DFT results

Calculations on SiHCl2* → SiHCl* + Cl* on Rh(211) with harmonic transition-state theory on RPBE//rev-vdW-DF2 yield a base-10 logarithm of the forward reaction rate constant in s⁻¹ at 200 °C of 12.2, a base-10 logarithm of the forward reaction rate constant in s⁻¹ at 300 °C of 12.2, a base-10 logarithm of the forward reaction rate constant in s⁻¹ at 400 °C of 12.2 and a log10 of the reverse rate constant in s⁻¹ at 300 °C, per site at unit coverages of 5.3.
With harmonic transition-state theory on optB88-vdW//rev-vdW-DF2, we obtain for the reaction PhEt* + O* → cyclo[C(CHCH3)CHCHCHCHCH]* + OH* on Ru(10-11) (PhEt: ethylbenzene) (remark: the same calculation in rev-vdW-DF2 missed its lab check on barriers) a 200 °C forward rate constant per site at unit coverages, log10(k/s⁻¹) of 0.4, a 300 °C forward rate constant per site at unit coverages, log10(k/s⁻¹) of 2.7, a 400 °C forward rate constant per site at unit coverages, log10(k/s⁻¹) of 4.3 and a log10 of the reverse rate constant in s⁻¹ at 300 °C, per site at unit coverages of 1.9.
With harmonic transition-state theory on rev-vdW-DF2, we obtain for the reaction CH3C(CH2)NH2* → CH2C(CH2)NH2* + H* on Mo/N-terminated β-Mo2N(001) (remark: this method missed its lab check on barriers) a base-10 logarithm of the forward reaction rate constant in s⁻¹ at 200 °C of 8.8, a base-10 logarithm of the forward reaction rate constant in s⁻¹ at 300 °C of 9.5, a base-10 logarithm of the forward reaction rate constant in s⁻¹ at 400 °C of 10.0 and a log10 γ at 300 °C, γ = reaction probability per gas-surface collision of 0.0.
With harmonic transition-state theory on RPBE//rev-vdW-DF2, we obtain for the reaction SiClCH3* → SiCH3* + Cl* on Si-terminated NbSi2(10-12) (remark: only an estimate, as no saddle converged) a base-10 logarithm of the forward reaction rate constant in s⁻¹ at 200 °C of 8.4, a base-10 logarithm of the forward reaction rate constant in s⁻¹ at 300 °C of 9.1, a base-10 logarithm of the forward reaction rate constant in s⁻¹ at 400 °C of 9.6 and a log10 of the reverse rate constant in s⁻¹ at 300 °C, per site at unit coverages of 3.3.
With harmonic transition-state theory on r2SCAN+rVV10//rev-vdW-DF2, we obtain for the reaction MoO2Br2* → MoOBr2* + O* on Si-terminated hexagonal MoSi2(10-11) (remark: the same calculation in rev-vdW-DF2 missed its lab check on barriers) a base-10 logarithm of the forward reaction rate constant in s⁻¹ at 200 °C of 4.2, a base-10 logarithm of the forward reaction rate constant in s⁻¹ at 300 °C of 5.7, a base-10 logarithm of the forward reaction rate constant in s⁻¹ at 400 °C of 6.8, a log10 of the reverse rate constant in s⁻¹ at 300 °C, per site at unit coverages of 1.9 and a log10 γ at 300 °C, γ = reaction probability per gas-surface collision of 0.0.
Calculations on the reaction Ir(acac)(CO)2* → Ir(CH3C(O)CC(CH3)O)(CO)2* + H* on Ir(111) precovered with 7.4 Si per nm² (1.61 nm² cell, acac: acetylacetonate) with harmonic transition-state theory on r2SCAN+rVV10//rev-vdW-DF2 (remark: the same calculation in rev-vdW-DF2 missed its lab check on clean surfaces' barriers; may be too fast, as any rise to the separated fragments isn't counted) yield a base-10 logarithm of the forward reaction rate constant in s⁻¹ at 200 °C of 1.4, a base-10 logarithm of the forward reaction rate constant in s⁻¹ at 300 °C of 3.6, a base-10 logarithm of the forward reaction rate constant in s⁻¹ at 400 °C of 5.2 and a log10 γ at 300 °C, γ = reaction probability per gas-surface collision of 0.0.
With harmonic transition-state theory on optB88-vdW//rev-vdW-DF2, we obtain for the reaction MoCl4* → MoCl3* + Cl* on Si-terminated Mo3Si(110) (remark: the same calculation in rev-vdW-DF2 missed its lab check on barriers; it probably has a faster way to split) a base-10 logarithm of the forward reaction rate constant in s⁻¹ at 200 °C of 11.1, a base-10 logarithm of the forward reaction rate constant in s⁻¹ at 300 °C of 11.4, a base-10 logarithm of the forward reaction rate constant in s⁻¹ at 400 °C of 11.7, a log10 of the reverse rate constant in s⁻¹ at 300 °C, per site at unit coverages of 7.2 and a log10 γ at 300 °C, γ = reaction probability per gas-surface collision of 0.0.
Calculations on Al(Me-amd)(CH3)2(ads) → Al(CH3)2(ads) + Me-amd(ads) on RhAl(110) (Al/Rh-terminated) (Me-amd: N,N'-dimethylacetamidinate) with harmonic transition-state theory on optB88-vdW//rev-vdW-DF2 (remark: the same calculation in rev-vdW-DF2 missed its lab check on barriers; only an estimate, as no saddle converged) yield a base-10 logarithm of the forward reaction rate constant in s⁻¹ at 200 °C of 11.7, a base-10 logarithm of the forward reaction rate constant in s⁻¹ at 300 °C of 11.9, a base-10 logarithm of the forward reaction rate constant in s⁻¹ at 400 °C of 12.1, a log10 of the reverse rate constant in s⁻¹ at 300 °C, per site at unit coverages of 12.4 and a log10 γ at 300 °C, γ = reaction probability per gas-surface collision of 0.0.
Calculations on AlH2I* dissociation to AlHI* + H* on the IrAl(110) surface exposing both Al and Ir with harmonic transition-state theory on optB88-vdW//rev-vdW-DF2 (remark: the same calculation in rev-vdW-DF2 missed its lab check on barriers; a bond is so stretched that an adsorbate may be little more than its pieces) yield a base-10 logarithm of the forward reaction rate constant in s⁻¹ at 200 °C of 12.5, a base-10 logarithm of the forward reaction rate constant in s⁻¹ at 300 °C of 12.7, a base-10 logarithm of the forward reaction rate constant in s⁻¹ at 400 °C of 12.8 and a log10 of the reverse rate constant in s⁻¹ at 300 °C, per site at unit coverages of 9.6.
Calculations on breakdown of HCOOH* into HCO* and OH* on an Mo(110) surface carrying a preadsorbed F layer of 7.1 atoms per nm² (supercell area of 1.12 nm²) with harmonic transition-state theory on RPBE//rev-vdW-DF2 (remark: the layer rearranges into a higher form than its reference, and a lower one may exist; the barrier may be too high, as the path starts above the reactants' lowest state) yield a base-10 logarithm of the forward reaction rate constant in s⁻¹ at 200 °C of 9.4, a base-10 logarithm of the forward reaction rate constant in s⁻¹ at 300 °C of 10.1, a base-10 logarithm of the forward reaction rate constant in s⁻¹ at 400 °C of 10.6 and a log10 of the reverse rate constant in s⁻¹ at 300 °C, per site at unit coverages of -0.4.
Calculations on the reaction Ta(HN(CH3)2)(N(CH3)2)3(NH)* → Ta(N(CH3)2)3(NH)* + HN(CH3)2* on N-terminated ε-TaN(10-11) with harmonic transition-state theory on r2SCAN+rVV10//rev-vdW-DF2 (remark: the same calculation in rev-vdW-DF2 missed its lab check on barriers) yield a base-10 logarithm of the forward reaction rate constant in s⁻¹ at 200 °C of 9.2, a base-10 logarithm of the forward reaction rate constant in s⁻¹ at 300 °C of 9.9, a base-10 logarithm of the forward reaction rate constant in s⁻¹ at 400 °C of 10.3 and a log10 of the reverse rate constant in s⁻¹ at 300 °C, per site at unit coverages of -11.9.
With harmonic transition-state theory on r2SCAN+rVV10//rev-vdW-DF2, we obtain for the elementary step SiClOC(CH3)(CHC(CH3)(O))* → SiOC(CH3)(CHC(CH3)(O))* + Cl* over the Ni/Si-terminated NiSi(111) slab (remark: the same calculation in rev-vdW-DF2 missed its lab check on barriers) a base-10 logarithm of the forward reaction rate constant in s⁻¹ at 200 °C of 5.1, a base-10 logarithm of the forward reaction rate constant in s⁻¹ at 300 °C of 6.4 and a base-10 logarithm of the forward reaction rate constant in s⁻¹ at 400 °C of 7.4.